First-principles data

When Si dangling bond with two Si and one O back bonds near the Si(001)/HfSiO4 interface (0.7 Å into the Si from interface 1, the upper (001) face of Si against HfSiO4, total charge -1, reaction: Si-H + H in a bond of the channel → bare Si + H2) is calculated with HISS (remark: one path at one site in one model; the bonds that change differ from those named; the same calculation in HSE06 missed its lab check), the energy of the transition state relative to the neutral dangling bond alone, H2 in the gas and an electron at the conduction edge of Si is 0.66 eV and the energy of the final state relative to the neutral dangling bond alone, H2 in the gas and an electron at the conduction edge of Si is 0.32 eV.

We ran r2SCAN on a Ga vacancy with added 3 H near the interface of amorphous Al2O3 on β-Ga2O3(-201) (2.3 Å into the β-Ga2O3 from interface 1) (remark: one site in one model; includes a wider rearrangement of the stack; not checked against measurements) and found that its total detachment energy of 3 H to free atoms at unchanged charge state 0 is 16.32 eV and its binding energy (positive if bound) relative to 3 free H atoms (Fermi level at the VBM of β-Ga2O3) is 14.83 eV.

We ran PBEsol on the band of the wag of CH2 bonded to two C (mixed with the wag of CH2 bonded to C and N; bend of OH bonded to Si; the higher in wavenumber of 2 such; one mode per cell) at the reacting site after the step O-H* + SiMe3(NC4H8) → O-SiMe2(NC4H8)* + CH4 on α-cristobalite SiO2(101) slab bearing 4.9 single silanols (≡Si-OH) per square nanometer of surface (1.6 nm² surface cell) (remark: not checked against measurements; the product may have lower forms; rough, from few k-points) and found that its integrated IR absorption intensity per cell, summed over both in-plane polarisations is 0.5 km/mol.

We ran r²SCAN+rVV10//rev-vdW-DF2 on N2H4(ads) → NH2NH(ads) + H(ads) on Rh(111) with 1.3 nm⁻² of preadsorbed hexafluoroacetylacetonate (1.57 nm² cell, hfac: hexafluoroacetylacetonate) (remark: the same calculation in rev-vdW-DF2 missed its lab check on clean surfaces' barriers; the slab's lower magnetic state isn't used; the clean surface's cell may differ in width) and found that its change in transition-state energy from the clean surface, with both energies relative to the gas is -0.34 eV.

When Si on Hf's site next to interstitial O in HfO2 (Pca21) (charge +1, spin 1/2, about C1 symmetry, nucleus: Si with 6 O at 1.72 to 1.89 Å, part of the defect, 1.81 Å from the atom with the most spin) is calculated with DD-PBE0 on HSE06 geometries (remark: the electron may be partly the host's own; the isotropic part lacks core polarization), the ²⁹Si a_iso is 15.4 MHz and the ²⁹Si dipolar hyperfine coupling T (A∥ = a_iso + 2T) is -0.83 MHz.

When N_O in α-Al2O3 (R-3c) (net spin moment: 1 μB for charge 0, 0 μB for charge -1) is calculated with DD-r²SCAN, the transition level ε(0/−) measured from the VBM is 4.12 eV and the transition level ε(0/−) measured down from the CBM is 6.03 eV.

When a nearest-neighbor F_i–Li_Ga pair in GaN (net spin moment: 0 μB for charge -1, 1 μB for charge -2) is calculated with HISS (remark: a lower electronic state was found; one vibration describes it poorly; from an extrapolated curve; such values missed their lab check), the Huang-Rhys parameter for charge state -2, from the relaxed geometry of charge state -1 is 130.

When a nearest-neighbor H_i–V_Si pair in β-Si3N4 (total magnetic moment 0 μB for q = +1 and 1 μB for q = 0, metastable configuration at q = 0) is calculated with DD-r²SCAN (remark: the same atoms are lower as another defect; such values missed their lab check), the vertical photoluminescence energy for electron capture at charge +1 is 3.54 eV, the vertical optical transition energy for electron ionization at q = 0 is 6.45 eV, the classical (Franck-Condon) emission energy for radiative hole capture at charge 0 is 0.50 eV and the vertical optical ionization energy, hole to the valence band, initial charge state +1 is 3.41 eV.

We ran HSE06 ΔSCF on r²SCAN geometries on an O atom (neighbours In at 2.06 Å (which has 5 O), In at 2.17 Å (6 O), In at 2.20 Å (4 O); 2.69 Å from the defect) at an O vacancy with one H 2.8 Å away (charge -1; as H on metal; the missing O was bonded to 4 In; the metals nearest to the vacant site are In at 1.8 Å, In at 2.1 Å, In at 2.1 Å, In at 2.6 Å and In at 3.7 Å) in amorphous form of In2O3 (remark: not checked against measurements; a learned potential made the glass; it may ionize in a larger cell; metals trap two of the electrons, and in HSE06 such forms are almost never as stable as charge +1; without the cell's charged background, about 0.2 eV higher per unit of positive charge) and found that its O 1s XPS binding energy shift vs. the mean over O atoms in the defect-free film is -0.54 eV.

We ran DD-PBE0 on HSE06 geometries on Ti on Hf's site next to a vacancy of Si in HfSiO4 (I41/amd) (charge -3, spin 1/2, about Cs symmetry, nucleus: Ti with 6 O at 1.75 to 2.39 Å, part of the defect, 3.73 Å from the atom with the most spin) (remark: transition-metal guests' couplings missed their lab check) and found that its ⁴⁷Ti isotropic hyperfine coupling constant is 0.14 MHz and its ⁴⁷Ti anisotropic hyperfine coupling b (A∥ = a + 2b) is -0.12 MHz.

When the Ga2In≡As• dangling-bond center near the Al2O3/In0.5Ga0.5As(110) interface (1.0 Å into the In0.5Ga0.5As from interface 1, the upper (110) face of In0.5Ga0.5As against Al2O3, total charge 0, reaction: As• + NH3 → As-NH2 + H) is calculated with RPBE + transition-state theory with a kT/h prefactor (remark: one path at one site in one model; the released atom ends up bonded, not free; an end point may not be fully relaxed; more than one step, with one saddle converged; not checked against measurements), the log10 of the backward rate constant in s⁻¹, including ZPE correction, at 125 °C is 5.2 and the log10 of the backward rate constant in s⁻¹, including ZPE correction, at 400 °C is 8.6.

We ran r²SCAN+rVV10 on gold (100) surface, bare before adsorption, with 5.9 × 10¹⁴ H atoms/cm² adsorbed (1.34 nm² supercell) (remark: from a provisional projection) and found that its average ICOHP of the H-Au bonds for added H coordinated to 2 Au is -2.04 eV and its ICOBI_avg (H–Au) for added H with 2 H–Au bonds is 0.28.

When Ir(C2H4)2Cp adsorbed on Ir(111) precovered with 1.9 (Cp) per nm² (1.61 nm² cell) is calculated with rev-vdW-DF2 (remark: this method missed its lab check on clean surfaces; the layer has a lower arrangement that the search missed; it binds differently on the clean surface), the E_ads − E_ads(clean surface), positive if weaker is 0.07 eV.

We ran r²SCAN ΔSCF on r²SCAN+rVV10 geometries on a Si atom (in C5H16NSi2; bonded to N and 3 C) of reacted SiMe3(NHSiMe3) (split into C5H16NSi2 (on Al and N) and CH3 (on Al)) on bare AlN(10-10) (coverage 0.59 per nm²) (remark: not checked against measurements; other products may be lower) and found that its Si 2p3/2 core-level binding energy shift relative to Si bonded to N and 3 C in SiMe3(NHSiMe3) vapor is 0.25 eV, its initial-state part of the Si 2p3/2 shift (relative to Si bonded to N and 3 C in gaseous SiMe3(NHSiMe3)) is 1.23 eV and its final-state (screening) part of the Si 2p3/2 shift (relative to Si bonded to N and 3 C in gaseous SiMe3(NHSiMe3)) is -0.98 eV.

When the 8-formula-unit SrTiO3 perovskite supercell with 3 Nd substituted for Sr and 3 Al for Ti (one SQS supercell relaxed to zero stress, P1 symmetry, apc ≤ bpc ≤ cpc, monodomain, fixed-strain response at T = 0 K) is calculated with PBEsol (remark: the same calculation in r2SCAN+rVV10 missed its lab check; the cell is polar, so this may be a frozen ferroelectric's response; omits the quantum motion that keeps real SrTiO3 non-polar), the average static permittivity ⟨εs⟩ is 106, the static relative permittivity along the a axis is 120, the static dielectric constant along b is 150 and the total (ionic + electronic) dielectric constant in the c direction is 48.0.

We ran r²SCAN+rVV10 on HfS2 (P-3m1) (1T phase, [2-1-10] uniaxial tensile loading, remaining stresses relaxed to zero) (remark: past the first instability in r2SCAN+rVV10) and found that its min. phonon freq. (15% tensile strain, small-supercell q-points, excl. Γ acoustic modes, imaginary if < 0) is -1.04 THz and its min. phonon freq. (22.5% tensile strain, small-supercell q-points, excl. Γ acoustic modes, imaginary if < 0) is -3.91 THz.